formula; space group; case; functional; remark; result
clean (110) GaP; -; "reaction H2S(g) → SH* + H* (dissociative adsorption; SH goes to the Ga atom and H to the P atom) at two bonded surface atoms (bare Ga and bare P), lateral cell size 1.25 nm²"; r2SCAN+rVV10; charges from the smooth valence density; "net Bader charge of the reacting P at the TS -0.73 e; net Bader charge of the reacting Ga at the TS 0.92 e; net Bader charge of the reacting S at the TS -0.27 e; net Bader charge of the reacting H at the TS 0.11 e"
cadmium(II) telluride (CdTe); F4̄3m, cubic; Al on Cd's site at the Te core of the Frank partial of interstitial type, Burgers vector b = 1/3⟨111⟩, dislocation line ∥ ⟨110⟩, stacking fault plane (111), most stable core found, defect spacing along the line 18.5 Å; HSE06 on r2SCAN geometries; "the same calculation in r2SCAN missed its lab check in Si; includes the potential of a charged line, which depends on the cell"; "defect–dislocation interaction energy, attraction counted as positive, Fermi energy 0.33 eV above the valence band edge 0.41 eV; defect–dislocation interaction energy, attraction counted as positive, Fermi energy 1.44 eV above the valence band edge 1.17 eV"
intermediate 2 for water attack cleaving the Si–O bond of Si(OH)₃–OSi(OH)₂F, a cluster model of SiO₂, in aqueous solution; -; "3 further explicit waters, in pure water, associative path; at this point: adduct"; B3LYP-D4/C-PCM; -; length of the Si–O bond to the leaving group 1.762 angstrom
breaking of the In-O bond in a cluster model of In₂O₃, InCl₂(H₂O)-OIn(OH)₂(H₂O), on reaction with HF₂⁻ in the aqueous phase; -; 3 additional explicit water molecules, 1 M etchant, pathway in which the metal first binds the incoming group; B3LYP-D4/C-PCM; "this method missed its lab check; the metal has fewer neighbors than in many solids, so may react far more easily than its film; the metal may hold too few waters; ωB97M-V's barriers on metals are below measured ones; forms with a further bridge, which can be much lower, were left out"; G(top) − G(bottom) at 25 °C for the two points that set the ωB97M-V barrier 43.9 kJ/mol